MgIrZn₄ [P6/mmm], Mössbauer signal from 193Ir nuclei by r2SCAN meta-GGA → quadrupole splitting (Ir) 0.18 mm/s
La₃GaN [Cmcm] by r2SCAN+rVV10 → field gradient's asymmetry (N) 0.02
Bi₂Cu₂O₂TeSe [P4mm] by r2SCAN + SOC (remark: The undoped crystal's own electrons and holes change the coefficient by 10 μV/K or more up to 10²⁰ per cm³ at 300 K, up to 10²⁰ at 600 K and up to 10²¹ at 900 K, and the second set's often at heavier doping and lower temperature too. Those values, of which some even have their sign reversed, hang on the gap, and on giving electrons and holes the same relaxation time. r2SCAN can close a real gap. HSE06 gives these bands a gap of 0.24 eV) → undoped Seebeck coefficient (c, 600 K) 6 μV/K
K6OCl3 [R-3c] by r2SCAN+rVV10 → energy above hull 30 meV/atom, cohesive energy 2.94 eV/atom, density 1.94 g/cm³
diamond cubic Si [Fd-3m], interstitial F next to interstitial H by HSE06 hybrid DFT → binding energy (positive if they attract) (F_i(+1) + H_i(-1) → F_i–H_i(0)) 1.81 eV
Y₂OTe₂ [Ibam] by r2SCAN+rVV10 shifted to the HSE06 gap → onset of direct absorption at 10 per μm 2.59 eV, direct absorption at 589 nm 6.4 per μm
VCr₁₄Fe [Cmmm] by r2SCAN + SOC → magnetic anisotropy constant 0.032 MJ/m³, magnetic anisotropy energy 0.0025 meV per magnetic atom
Ti₅VNi₄ [Pmma] by r2SCAN meta-GGA → field gradient Vzz (V) 3.03 ×10²¹ V/m², field gradient's asymmetry (V) 0.71, quadrupole coupling size (V) 3.81 MHz, highest NQR line (V) 0.774 MHz